Ta$_5$B$_2$Si (space group Fmmm), Sn substitutional on Si (Sn$_{Si}$), 1 in 4 / HSE03 / DOS near E$_F$ (about ±0.4 eV): 0.269 states/eV per atom
LaCuO$_3$(100) surface (space group P2$_1$/c), 12.8 Å film / PBEsol+U+D3(BJ) (remark: doubtful: it includes the strain energy of another functional's geometry) / surface energy: 1.0 J/m²
SrAl5Ga (space group P4mm) / r²SCAN (remark: doubtful: the cell and its end members may not have kept one structure) / ΔE$_{mix}$ vs. P4/mmm SrGa$_6$ and P4/mmm SrAl$_6$: -30.60 meV atom⁻¹
Ta$_2$VFe$_3$ (space group R$\bar{3}$m), Mn substitutional on vanadium (Mn$_{V}$), 1 in 4 / r²SCAN (remark: doubtful) / ΔE$_{sub}$: 0.2 eV
Hf$_2$TiMoSi$_2$ (space group P2$_1$/m) / TASK / computed band gap: 0.0 eV
CaY$_8$(110) surface (space group I4/mmm), 22.6 Å film / BEEF-vdW / DOS near E$_F$ (about ±0.2 eV): 2.043 states/eV per atom
zinc-blende ZnS (space group F-43m), Rh substituting for Zn, 12.5% Rh / HSE06 / unit cell dimension a: 5.441 Å / mean distance between the dopant and its 4 nearest neighbours: 2.389 Å / ΔV$_{atom}$/V$_{atom}$: 0.896 %
AuAg5Zn6 (space group P-1), neutral Ag vacancy (site 1 of 3), 24-atom cell / HSE06 (remark: doubtful: the k-mesh, or the interpolation on it, may be too coarse) / DOS near E$_F$ (about ±0.4 eV): 0.229 states/eV per atom
YPtPdIn, (110)-oriented slab, about 12 Å thick, with Cd for the outermost In / r²SCAN / computed band gap: 0.0 eV
BeAs$_2$ (space group C2/c) / EV93 / computed largest energy gap near the Fermi level: 0.736 eV / computed HOMO-LUMO energy gap ΔE$_{HL}$: 0.736 eV
TaNb$_2$N$_3$ (space group Imm2), vanadium substitutional on Nb (site 2 of 2), 1 in 8 / PBEsol / ΔE$_{sub}$: 0.3 eV
double perovskite La₂NiRuO₆(010) slab, film thickness 11.3 Å / r2SCAN+rVV10 / max. atomic spin moment m$_s$: 1.638 Bohr magnetons